Calculated properties

Formula & Space group & Case & Theory & Remark & Result \\
\hline
S-vacancy–2H complex near the interface of an amorphous Al₂O₃ overlayer on monolayer MoS₂ & - & 1.5 Å into the monolayer MoS2 from interface 1 & TASK & one site in one model; one charge is only metastable; the same calculation in HSE06 missed its lab check & (0/-1) charge transition level above the VBM of monolayer MoS₂ 2.09 eV \\
4H-silicon carbide & P6₃mc & silver atom occupying a silicon lattice site, 4H polytype, hexagonal (h) Si site, charge -1, 2 unpaired electrons, no free-carrier scattering, 1e20 defects/cm³, averaged over directions & r²SCAN + T-matrix and Boltzmann transport & this method missed its lab check on dopants that give free carriers; the defect's scattering is probably a little low; leaves out scattering by the defect's spin or reorientation; may not be converged in the phonon mesh; rough, as its electronic state depends on the k-points; the force constants are rough; sensitive to a small gap between the defect's levels & relative decrease in lattice thermal conductivity κL at 300 K 74 %; 300 K thermal resistivity rise due to defects 6.8 m K/kW \\
Ga₂O₃ (amorphous) & - & O atom (neighbours Ga at 1.83 Å (which has 4 O), Ga at 1.91 Å (5 O), Ga at 2.05 Å (5 O); 2.73 Å from the defect) at an O vacancy holding one H (charge 0; as H on metal; the missing O was bonded to 4 Ga; nearest metals Ga at 1.7 Å, Ga at 2.2 Å, Ga at 2.2 Å, Ga at 2.3 Å and Ga at 3.4 Å) & LAK on r²SCAN geometries & a learned potential made the glass; this form is never the stable one in HSE06 & s-projected atomic spin population (PAW sphere) 0.011 electrons; α minus β p-electron population in the atom's PAW sphere 0.049 electrons \\
the reaction SiH2I2* → SiH2I* + I* on Ru/Si-terminated CsCl-type RuSi(110) precovered with 7.2 Cl per nm² & - & 0.97 nm² cell & RPBE//rev-vdW-DF2 & the surface itself rearranges; only an estimate, as no saddle converged; it binds differently on the clean surface; the clean surface's value is doubtful & change in transition-state energy from the clean surface, with both energies relative to the gas 2.15 eV \\
S diffusion along the coincidence-site-lattice interface between Ir(111) and Al-terminated α-Al₂O₃(0001) & - & matched at 3:1 surface cells, rotated by 30°, Al2O3 strained by -1.1% and -1.1% & GGA-PBEsol & the same calculation in r2SCAN missed its lab check; an idealized interface; the cell's two interfaces act on each other across the thin layer & segregation energy from the energetically most favorable site in bulk iridium (negative if exothermic) -1.49 eV \\
zinc-blende GaP & F-43m & Hf on Ga's site, charge -1, spin 1, about C3v symmetry, nucleus: Ga with 4 P at 2.34 to 2.37 Å, 3.89 Å from the atom with the most spin, mean of 6 alike & PBEsol on HSE06 geometries & the isotropic part lacks core polarization & ⁶⁹Ga isotropic hyperfine coupling 148 MHz; b(⁶⁹Ga) (axial hf term, A∥ = a + 2b) 1.79 MHz \\
HCOOH(ad) → HCOO(ad) + H(ad) on Cp/Ir(211) (Cp precoverage 1.6 × 10¹⁴ cm⁻²) & - & 1.82 nm² cell & rev-vdW-DF2 & this method missed its lab check on clean surfaces' barriers & barrier height from the adsorbed reactant to the transition state 0.14 eV; transition-state energy relative to the separately adsorbed products 1.35 eV \\
Mo (molybdenum) & Im-3m & S adatom on the (110) surface, unreconstructed, with the step along [1-11], on the vicinal (5 4 -1) surface with terraces 11.5 Å wide, one S per 8.1 Å of step, with S at the step, bonded to 2 Mo of the step's edge and 1 Mo of the terrace & GGA-PBEsol & - & Δz above the unrelaxed step-edge atoms 1.60 Å; signed horizontal distance from the ideal, unrelaxed step edge (downhill positive) -0.90 Å; nearest S–Mo separation 2.41 Å \\
bare MgO(100) surface & - & one impact of a neutral 15 eV Ar atom, incident along the normal, aimed at a point 0.1 Å from the highest Mg atom, on a line that passes 0.10 Å from Mg at the top and 0.09 Å from O 2.1 Å below the top, slab at 0 K & r²SCAN molecular dynamics & not checked against measurements; one trajectory, not a mean & N_broken (slab bonds, final) 0.00 \\
NiAl (nickel monoaluminide) & Pm-3m & randomly distributed S_Al substitutional defects, 2.8 per 100 lattice sites, or 6% of the Al sites, atoms at rest, averaged over directions & PBEsol + Kubo-Greenwood & - & residual electrical resistivity 22.3 uOhm cm; residual electrical resistivity normalized by defect concentration 7.9 μΩ cm per % of sites \\
amorphous indium gallium oxide with an atomic In:Ga ratio of 1:5 & - & H on metal at an O vacancy holding one H (charge -1; with two electrons trapped on metals) & LAK on r²SCAN geometries & such values missed their lab check, which had only other elements; a learned potential made the glass; some sites may ionize in a larger cell; some sites aren't minima in HSE06; some sites include a lasting rearrangement of the glass; most sites are probably less stable than at charge +1 & mean magnitude of the nuclear quadrupole coupling constant C_Q of ²H over the 8 sites bonded to 1 In and 1 Ga 0.075 MHz \\
W at the Σ11 (332)[1-10] symmetric tilt grain boundary in fcc Cu & - & one solute atom per 1.20 nm² & r²SCAN & only its sign was checked against measurements & Rice-Wang embrittlement energy per solute atom, signed negative for embrittlers and positive for cohesion enhancers, solute at its lowest-energy site on either fracture surface 0.15 eV; Δ(2γ_int), solute at its most stable site on either fracture surface 0.02 J/m2 \\
SiO₂/Si(001) system with nitrogen incorporation & - & Si dangling bond (backed by three O) with P in place of the Si (charge 0; 5.9 Å into the amorphous SiO2 from the interface; nearest its centre are P at 0.0 Å, O at 1.6 Å and O at 1.6 Å) in a stack & PBEsol on HSE06 geometries & atoms' shifts narrowly missed their lab check; one small model of the interface & average initial-state O 1s BE shift due to the defect for the 2 atoms in the lower-valued of 2 groups 1.6 Å from its center 0.33 eV; defect-induced chemical shift of the oxygen 1s binding energy (initial state, one atom, higher-valued of 2 environments at 1.6 Å from the defect centre) 0.38 eV; initial-state Si 2p binding energy shift due to the defect, for a single atom 2.9 Å from the defect centre 0.14 eV; initial-state Si 2p binding energy shift due to the defect, for a single atom 3.0 Å from the defect centre 0.15 eV; initial-state Si 2p binding energy shift due to the defect, for a single atom 3.1 Å from the defect centre 0.15 eV; initial-state O 1s binding energy shift due to the defect, for a single atom 3.2 Å from the defect centre 0.02 eV \\
amorphous gallium zinc oxide (1:1 Ga:Zn) with one O replaced by F & - & at an O site originally bonded to Ga at 1.85 Å, Ga at 1.86 Å, Ga at 1.87 Å, Fermi level at the conduction band minimum, against ½F2 and ½O2 & HSE06 (relaxed in HSE06) & a learned potential made the glass; not checked against measurements; one site in one model; the ion has left its site, so it's more like an interstitial near a neutral vacancy; includes a lasting rearrangement of the glass & E_form, charge state -1 0.52 eV \\
reaction Hf(CH3)2Cp2* → Hf(cyclo[CCHCHCHCH])(CH3)2(Cp)* + H* on Si-terminated HfSi(210) (axes b < c < a) & - & - & rev-vdW-DF2 & this method puts whole depositions too far uphill; an adsorbate's ring lies on the surface, and has nearly left its metal & reaction energy with each species adsorbed separately -0.54 eV \\
zincblende Zn₀.₆₇Mg₀.₃₃O with 4.17% Sn and 4.17% charge-compensating vacancies on the cation sublattice & - & stress-free, one quasi-random Zn28Mg16Sn2O48 cell & GGA-PBEsol & not checked against measurements & cell parameter a 4.582 Å \\